First-principles data

* VCoNi2Si5 (Imm2), (010) surface, 3.8 Å film: SevenNet-l3i5 (machine-learned potential) γ_surf 1.55 J/m²
* ScRhCuSi2 (I-4m2), (100) surface, 7.7 Å film: r²SCAN average nearest-neighbour interatomic distance 2.403 Å, height difference between the highest and lowest nuclei in the film 6.244 Å, minimum atomic pair distance r_min 2.261 Å
* CaMgP (I4/mmm, No. 139), neutral vacancy on the P sublattice (VP), relative to the pure elements, supercell of 30 atoms: DFT-LDA (remark: doubtful: it includes the strain energy of another functional's geometry) defect formation energy 3.22 eV
* W3MoSSe7 (Pm, No. 6), neutral W-on-Se antisite (WSe) (site 4 of 7), simulation box of 24 atoms: EV93 M_tot per cell 2.014 Bohr magnetons, largest local magnetic moment (spin contribution) 1.295 Bohr magnetons
* ScNi2Si (P6_3/mmc, No. 194), neutral Si self-interstitial (Si_i), simulation box of 32 atoms: BEEF-vdW DOS within ~0.4 eV of EF 0.533 states/eV per atom
* CoPdNi3 (Cm), (010) surface, 7.6 Å film: GGA-PBEsol γ_surf 2.42 J/m²
* (001) MnAl2Ge surface (Cmcm, No. 63), film thickness 11.8 Å: HSE12 total magnetic moment per atom 0.68 μB/atom
* Ga2Al5P5As2 (Cm, No. 8), neutral vacancy on the Al sublattice (VAl) (site 5 of 5), simulation box of 28 atoms: AK13 (remark: doubtful: the moment doesn't fit the electron count, so bands are partly filled on this k-mesh) M_tot per cell 2.785 Bohr magnetons, largest local magnetic moment (spin contribution) 0.310 Bohr magnetons
* Mg6InGa5 (C2/m, No. 12), neutral vacancy on the Mg sublattice (VMg) (next to 6 Ga, 2 In and 4 Mg), relative to the pure elements, supercell of 24 atoms: GGA-PBEsol defect formation energy 0.68 eV
* Bi2Sb4O8BrCl (I4/mmm, No. 139): r²SCAN B0 76 GPa
* (001) Mo4AlS8 surface (I-4m2, No. 119), film thickness 14.5 Å: HSE (remark: doubtful: it includes the strain energy of another functional's geometry) γ_surf 0.40 J/m²
* YAlGe (I4/mmm, No. 139): r2SCAN+SOC DOS within ~0.4 eV of EF 0.392 states/eV per atom
* KCdN3O6 (R3), neutral N vacancy, 33-atom cell, from the pure elements: MACE-MPA-0 (machine-learned potential) defect formation energy 1.32 eV
* AuIn8Bi2, slab cut parallel to the (100) plane, thickness ≈ 8 Å, indices referred to the ordered cell, Ga substituted for the outermost In: GGA-PBEsol electron work function 3.97 eV
* NbW7 (P4/mmm, No. 123): rev-vdW-DF2 DOS within ~0.4 eV of EF 0.416 states/eV per atom
* rock-salt YS (Fm-3m): DFT-LDA DOS within ~0.4 eV of EF 0.442 states/eV per atom